Task: estimate the harmonic transition-state theory on optB88-vdW//rev-vdW-DF2 result for the reaction cyclo[CH(O)CH2CH2CHCHCH]* + O* → cyclo[CCH(O)CH2CH2CHCH]* + OH* on Ru(10-11) (remark: the same calculation in rev-vdW-DF2 missed its lab check on barriers).
Answer: lg(k$_{f}$/s⁻¹) at 200 °C, site-normalised, unit coverages 0.7, lg(k$_{f}$/s⁻¹) at 300 °C, site-normalised, unit coverages 2.9, lg(k$_{f}$/s⁻¹) at 400 °C, site-normalised, unit coverages 4.5 and log10 k$_{b}$ (s⁻¹ per site, unit coverages) at 300 °C 5.3

Task: estimate the harmonic transition-state theory on rev-vdW-DF2 result for NO* + * → N* + O* on Si-terminated Mo$_{3}$Si(110), with * a surface site (remark: this method missed its lab check on barriers; the saddle has no imaginary mode on a rigid slab).
Answer: log10 of the rate constant of the forward reaction in s⁻¹ at 200 °C 9.4, log10 of the rate constant of the forward reaction in s⁻¹ at 300 °C 9.8, log10 of the rate constant of the forward reaction in s⁻¹ at 400 °C 10.1 and log10 k$_{b}$ (s⁻¹ per site, unit coverages) at 300 °C -7.5

Q: What does harmonic transition-state theory on r2SCAN+rVV10//rev-vdW-DF2 give for the surface reaction SiIOC(CH$_{3}$)(CHC(CH$_{3}$)(O))(ads) → acac(ads) + SiI(ads) on PtSi(011) with Si termination (lattice parameters b < a < c) (acac: acetylacetonate) (remark: the same calculation in rev-vdW-DF2 missed its lab check on barriers; a much lower path may exist)?
A: The log10 of the rate constant of the forward reaction in s⁻¹ at 200 °C is -6.0, the log10 of the rate constant of the forward reaction in s⁻¹ at 300 °C is -2.4, the log10 of the rate constant of the forward reaction in s⁻¹ at 400 °C is 0.1 and the log10 k$_{b}$ (s⁻¹ per site, unit coverages) at 300 °C is 2.6.

Q: What does harmonic transition-state theory on r2SCAN+rVV10//rev-vdW-DF2 give for the fragmentation of surface-bound SiH$_{2}$OCH(CH$_{2}$N(CH$_{3}$)$_{2}$)(CH$_{3}$) into SiH$_{2}$ and 1-dimethylamino-2-propanolate (dmap) adsorbates on NiSi$_{2}$(111) with silicon termination (dmap: 1-dimethylamino-2-propoxide) (remark: the same calculation in rev-vdW-DF2 missed its lab check on barriers)?
A: The log10 of the rate constant of the forward reaction in s⁻¹ at 200 °C is 4.8, the log10 of the rate constant of the forward reaction in s⁻¹ at 300 °C is 6.4, the log10 of the rate constant of the forward reaction in s⁻¹ at 400 °C is 7.5 and the log10 k$_{b}$ (s⁻¹ per site, unit coverages) at 300 °C is 5.3.

Q: What does harmonic transition-state theory on optB88-vdW//rev-vdW-DF2 give for the loss of one H atom from adsorbed SiH$_{2}$N(CH$_{3}$)$_{2}$ to the Mo(111) surface, leaving SiHN(CH$_{3}$)$_{2}$* and H* (remark: the same calculation in rev-vdW-DF2 missed its lab check on barriers)?
A: The log10 of the rate constant of the forward reaction in s⁻¹ at 200 °C is 10.7, the log10 of the rate constant of the forward reaction in s⁻¹ at 300 °C is 11.2, the log10 of the rate constant of the forward reaction in s⁻¹ at 400 °C is 11.5 and the log10 k$_{b}$ (s⁻¹ per site, unit coverages) at 300 °C is 8.9.

Task: estimate the harmonic transition-state theory on r2SCAN+rVV10//rev-vdW-DF2 result for the reaction SiH2OH* → SiHOH* + H* on Si-terminated tetragonal MoSi2(112) (remark: the same calculation in rev-vdW-DF2 missed its lab check on barriers; the barrier may be too low, as DFT didn't follow the whole path).
Answer: log10 of the rate constant of the forward reaction in s⁻¹ at 200 °C 5.5, log10 of the rate constant of the forward reaction in s⁻¹ at 300 °C 6.8, log10 of the rate constant of the forward reaction in s⁻¹ at 400 °C 7.8 and log10 k$_{b}$ (s⁻¹ per site, unit coverages) at 300 °C 3.8

Q: What does harmonic transition-state theory on optB88-vdW//rev-vdW-DF2 give for the reaction SiH2N(CH3)2* → SiHN(CH3)2* + H* on Si-terminated ZrSi2(021) (axes c < a < b) (remark: the same calculation in rev-vdW-DF2 missed its lab check on barriers)?
A: The log10 of the rate constant of the forward reaction in s⁻¹ at 200 °C is 7.7, the log10 of the rate constant of the forward reaction in s⁻¹ at 300 °C is 8.6, the log10 of the rate constant of the forward reaction in s⁻¹ at 400 °C is 9.3 and the log10 k$_{b}$ (s⁻¹ per site, unit coverages) at 300 °C is 6.8.

Task: estimate the harmonic transition-state theory on rev-vdW-DF2 result for the reaction AlH3(N(CH3)3)* → AlH2(N(CH3)3)* + H* on Al-terminated θ-CuAl2(001) precovered with 2.2 dmap per nm² (1.83 nm² cell, dmap: 1-dimethylamino-2-propoxide) (remark: this method missed its lab check on clean surfaces' barriers; the surface itself rearranges; the saddle has no imaginary mode on a rigid slab; may be too fast, as any rise to the separated fragments isn't counted).
Answer: log10 of the rate constant of the forward reaction in s⁻¹ at 200 °C 7.5, log10 of the rate constant of the forward reaction in s⁻¹ at 300 °C 8.5 and log10 of the rate constant of the forward reaction in s⁻¹ at 400 °C 9.1

Q: What does harmonic transition-state theory on r2SCAN+rVV10//rev-vdW-DF2 give for the loss of one H atom from adsorbed RhH(CO)$_{3}$ to the Rh(111) surface, leaving Rh(CO)$_{3}$* and H* (remark: the same calculation in rev-vdW-DF2 missed its lab check on barriers; the slab's lower magnetic state isn't used)?
A: The log10 of the rate constant of the forward reaction in s⁻¹ at 200 °C is 12.1, the log10 of the rate constant of the forward reaction in s⁻¹ at 300 °C is 12.2, the log10 of the rate constant of the forward reaction in s⁻¹ at 400 °C is 12.3 and the log10 k$_{b}$ (s⁻¹ per site, unit coverages) at 300 °C is 8.7.

Q: What does harmonic transition-state theory on optB88-vdW//rev-vdW-DF2 give for the reaction WCl3* → WCl2* + Cl* on W(110) (remark: the same calculation in rev-vdW-DF2 missed its lab check on barriers; the barrier may be far too high, as the path may not begin at the reactant's lowest pose; further bonds break past the saddle)?
A: The log10 of the rate constant of the forward reaction in s⁻¹ at 200 °C is 6.3, the log10 of the rate constant of the forward reaction in s⁻¹ at 300 °C is 7.5, the log10 of the rate constant of the forward reaction in s⁻¹ at 400 °C is 8.3 and the log10 k$_{b}$ (s⁻¹ per site, unit coverages) at 300 °C is 0.3.

Q: What does harmonic transition-state theory on r2SCAN+rVV10//rev-vdW-DF2 give for the reaction Ir(hfac)* + O* → Ir(CF3C(O)CC(CF3)O)* + OH* on Ir(111) (hfac: hexafluoroacetylacetonate) (remark: the same calculation in rev-vdW-DF2 missed its lab check on barriers; the barrier may be too low, as DFT didn't follow the whole path)?
A: The lg(k$_{f}$/s⁻¹) at 200 °C, site-normalised, unit coverages is -4.9, the lg(k$_{f}$/s⁻¹) at 300 °C, site-normalised, unit coverages is -1.8, the lg(k$_{f}$/s⁻¹) at 400 °C, site-normalised, unit coverages is 0.3 and the log10 k$_{b}$ (s⁻¹ per site, unit coverages) at 300 °C is -2.2.

Task: estimate the harmonic transition-state theory on optB88-vdW//rev-vdW-DF2 result for the reaction of adsorbed NH with adsorbed O to give adsorbed OH and adsorbed N on the (111) surface of Al$_{3}$Sc terminated by both Al and Sc (remark: the same calculation in rev-vdW-DF2 missed its lab check on barriers).
Answer: lg(k$_{f}$/s⁻¹) at 200 °C, site-normalised, unit coverages -4.1, lg(k$_{f}$/s⁻¹) at 300 °C, site-normalised, unit coverages -1.1, lg(k$_{f}$/s⁻¹) at 400 °C, site-normalised, unit coverages 1.0 and log10 k$_{b}$ (s⁻¹ per site, unit coverages) at 300 °C 12.0

Task: estimate the harmonic transition-state theory on optB88-vdW//rev-vdW-DF2 result for the dissociation of adsorbed RhCl(CO)$_{2}$ into adsorbed Rh(CO)$_{2}$ and Cl on the Al/Rh-terminated RhAl(110) surface (remark: the same calculation in rev-vdW-DF2 missed its lab check on barriers; it probably has a faster way to split; no saddle was found on the path).
Answer: log10 of the rate constant of the forward reaction in s⁻¹ at 200 °C 12.1, log10 of the rate constant of the forward reaction in s⁻¹ at 300 °C 12.4, log10 of the rate constant of the forward reaction in s⁻¹ at 400 °C 12.7, log10 k$_{b}$ (s⁻¹ per site, unit coverages) at 300 °C 5.6 and reactive sticking coefficient at 300 °C (log10) 0.0

Q: What does harmonic transition-state theory on RPBE//rev-vdW-DF2 give for scission of surface-bound C$_{2}$H$_{5}$ into surface-bound CH$_{3}$ and CH$_{2}$ on the Al/Ni termination of NiAl(110)?
A: The log10 of the rate constant of the forward reaction in s⁻¹ at 200 °C is -4.2, the log10 of the rate constant of the forward reaction in s⁻¹ at 300 °C is -1.3, the log10 of the rate constant of the forward reaction in s⁻¹ at 400 °C is 0.7 and the log10 k$_{b}$ (s⁻¹ per site, unit coverages) at 300 °C is 7.8.

Q: What does harmonic transition-state theory on rev-vdW-DF2 give for the reaction RhCl(PF3)2* + Si* → Rh(PF3)2* + SiCl* on Si-terminated MnP-type RhSi(011) (axes b < a < c) (remark: this method missed its lab check on barriers; a lower minimum lies just before the saddle)?
A: The lg(k$_{f}$/s⁻¹) at 200 °C, site-normalised, unit coverages is 9.0, the lg(k$_{f}$/s⁻¹) at 300 °C, site-normalised, unit coverages is 9.6 and the lg(k$_{f}$/s⁻¹) at 400 °C, site-normalised, unit coverages is 10.1.

Task: estimate the harmonic transition-state theory on r2SCAN+rVV10//rev-vdW-DF2 result for Ta(NH)F$_{3}$* → TaF$_{3}$* + NH* on the N-terminated ε-TaN(10$\bar{1}$1) surface (remark: the same calculation in rev-vdW-DF2 missed its lab check on barriers; the saddle has no imaginary mode on a rigid slab).
Answer: log10 of the rate constant of the forward reaction in s⁻¹ at 200 °C 5.8, log10 of the rate constant of the forward reaction in s⁻¹ at 300 °C 7.0, log10 of the rate constant of the forward reaction in s⁻¹ at 400 °C 7.9 and log10 k$_{b}$ (s⁻¹ per site, unit coverages) at 300 °C 7.8

Q: What does harmonic transition-state theory on RPBE//rev-vdW-DF2 give for the cyclo[CH(SiH$_{2}$)CHCHCHCH](a) → Cp(a) + SiH$_{2}$(a) step on a TaSi$_{2}$(10$\bar{1}$2) slab with Si termination?
A: The log10 of the rate constant of the forward reaction in s⁻¹ at 200 °C is 4.2, the log10 of the rate constant of the forward reaction in s⁻¹ at 300 °C is 6.0, the log10 of the rate constant of the forward reaction in s⁻¹ at 400 °C is 7.2 and the log10 k$_{b}$ (s⁻¹ per site, unit coverages) at 300 °C is 5.3.

Q: What does harmonic transition-state theory on r2SCAN+rVV10//rev-vdW-DF2 give for the dissociation of adsorbed AlCl into adsorbed Al and Cl on the Al-terminated Al$_{3}$Ti(110) surface (remark: the same calculation in rev-vdW-DF2 missed its lab check on barriers)?
A: The log10 of the rate constant of the forward reaction in s⁻¹ at 200 °C is 3.6, the log10 of the rate constant of the forward reaction in s⁻¹ at 300 °C is 5.2, the log10 of the rate constant of the forward reaction in s⁻¹ at 400 °C is 6.3, the log10 k$_{b}$ (s⁻¹ per site, unit coverages) at 300 °C is 8.4 and the reactive sticking coefficient at 300 °C (log10) is 0.0.

Task: estimate the harmonic transition-state theory on rev-vdW-DF2 result for the reaction Al(C2H5)3* → Al(C2H5)2* + C2H5* on Al-terminated γ-TiAl(110) (remark: this method missed its lab check on barriers; it probably has a faster way to split; a reactant or product has no intact minimum).
Answer: log10 of the rate constant of the forward reaction in s⁻¹ at 200 °C 12.5, log10 of the rate constant of the forward reaction in s⁻¹ at 300 °C 12.6, log10 of the rate constant of the forward reaction in s⁻¹ at 400 °C 12.6 and reactive sticking coefficient at 300 °C (log10) 0.0

Task: estimate the harmonic transition-state theory on RPBE//rev-vdW-DF2 result for the loss of the acac ligand from Al(acac)(CH$_{3}$)$_{2}$* yielding Al(CH$_{3}$)$_{2}$* + acac* on the Al/Ir termination of IrAl(110) (acac: acetylacetonate) (remark: a bond is so stretched that an adsorbate may be little more than its pieces; the saddle has no imaginary mode on a rigid slab; the barrier may be far too high, as the path may not begin at the reactant's lowest pose; DFT didn't follow the whole path; the reactant is unbound in this method, so this means little).
Answer: log10 of the rate constant of the forward reaction in s⁻¹ at 200 °C 2.0, log10 of the rate constant of the forward reaction in s⁻¹ at 300 °C 4.2 and log10 of the rate constant of the forward reaction in s⁻¹ at 400 °C 5.7

Q: What does harmonic transition-state theory on optB88-vdW//rev-vdW-DF2 give for the TiSi(210) surface reaction NH$_{3}$* → NH$_{2}$* + H* (Si-terminated slab, cell edges b < c < a) (remark: the same calculation in rev-vdW-DF2 missed its lab check on barriers)?
A: The log10 of the rate constant of the forward reaction in s⁻¹ at 200 °C is 0.8, the log10 of the rate constant of the forward reaction in s⁻¹ at 300 °C is 2.9, the log10 of the rate constant of the forward reaction in s⁻¹ at 400 °C is 4.3, the log10 k$_{b}$ (s⁻¹ per site, unit coverages) at 300 °C is 5.1 and the reactive sticking coefficient at 300 °C (log10) is -2.6.

Task: estimate the harmonic transition-state theory on r2SCAN+rVV10//rev-vdW-DF2 result for the elementary step SiH$_{3}$N(C(CH$_{3}$)(NCH$_{3}$))(CH$_{3}$)* → SiH$_{3}$* + Me-amd* on CsCl-structured RuSi(110) with mixed Ru/Si termination (Me-amd: N,N'-dimethylacetamidinate) (remark: the same calculation in rev-vdW-DF2 missed its lab check on barriers; it probably has a faster way to split).
Answer: log10 of the rate constant of the forward reaction in s⁻¹ at 200 °C 5.2, log10 of the rate constant of the forward reaction in s⁻¹ at 300 °C 6.5, log10 of the rate constant of the forward reaction in s⁻¹ at 400 °C 7.4, log10 k$_{b}$ (s⁻¹ per site, unit coverages) at 300 °C 4.6 and reactive sticking coefficient at 300 °C (log10) 0.0

Q: What does harmonic transition-state theory on RPBE//rev-vdW-DF2 give for the reaction CH3F* → CH3* + F* on Ni-terminated δ-Ni2Si(100) (axes b < a < c)?
A: The log10 of the rate constant of the forward reaction in s⁻¹ at 200 °C is -1.4, the log10 of the rate constant of the forward reaction in s⁻¹ at 300 °C is 0.9, the log10 of the rate constant of the forward reaction in s⁻¹ at 400 °C is 2.5, the log10 k$_{b}$ (s⁻¹ per site, unit coverages) at 300 °C is -7.7 and the reactive sticking coefficient at 300 °C (log10) is -14.2.

Task: estimate the harmonic transition-state theory on r2SCAN+rVV10//rev-vdW-DF2 result for the reaction CH3CH(CH2)CH3* → CH3C(CH2)CH3* + H* on Al/Co-terminated CoAl(110) (remark: the same calculation in rev-vdW-DF2 missed its lab check on barriers; the slab's lower magnetic state isn't used).
Answer: log10 of the rate constant of the forward reaction in s⁻¹ at 200 °C 11.6, log10 of the rate constant of the forward reaction in s⁻¹ at 300 °C 11.7, log10 of the rate constant of the forward reaction in s⁻¹ at 400 °C 11.7 and log10 k$_{b}$ (s⁻¹ per site, unit coverages) at 300 °C 5.2

Q: What does harmonic transition-state theory on rev-vdW-DF2 give for the reaction CH3CH(C)NC(CH3)NCH(CH)CH3* → CH3CH(CH)NC(CH3)N* + CH3CHC* on Co(0001) (remark: this method missed its lab check on barriers)?
A: The log10 of the rate constant of the forward reaction in s⁻¹ at 200 °C is 7.8, the log10 of the rate constant of the forward reaction in s⁻¹ at 300 °C is 8.8, the log10 of the rate constant of the forward reaction in s⁻¹ at 400 °C is 9.5 and the log10 k$_{b}$ (s⁻¹ per site, unit coverages) at 300 °C is 2.6.

Q: What does harmonic transition-state theory on rev-vdW-DF2 give for the formation of MoO$_{2}$N* and HCl* from MoO$_{2}$NCl* and H* on the (001) facet of β-Mo$_{2}$N terminated by both molybdenum and nitrogen (remark: this method missed its lab check on barriers; the program warned about an electronic state; only an estimate, as no saddle converged)?
A: The lg(k$_{f}$/s⁻¹) at 200 °C, site-normalised, unit coverages is -4.9, the lg(k$_{f}$/s⁻¹) at 300 °C, site-normalised, unit coverages is -1.3, the lg(k$_{f}$/s⁻¹) at 400 °C, site-normalised, unit coverages is 1.2 and the log10 k$_{b}$ (s⁻¹ per site, unit coverages) at 300 °C is 13.1.

Task: estimate the harmonic transition-state theory on r2SCAN+rVV10//rev-vdW-DF2 result for the reaction TiCl4* + Si* → TiCl3* + SiCl* on Si/Ti-terminated C54-TiSi2(131) (axes a < b < c) (remark: the same calculation in rev-vdW-DF2 missed its lab check on barriers; the barrier may be too low, as DFT didn't follow the whole path).
Answer: lg(k$_{f}$/s⁻¹) at 200 °C, site-normalised, unit coverages 1.8, lg(k$_{f}$/s⁻¹) at 300 °C, site-normalised, unit coverages 3.7, lg(k$_{f}$/s⁻¹) at 400 °C, site-normalised, unit coverages 5.1 and log10 k$_{b}$ (s⁻¹ per site, unit coverages) at 300 °C 2.2